ZrNiCuSi2 (I-4m2); HSE06; B_0 170 GPa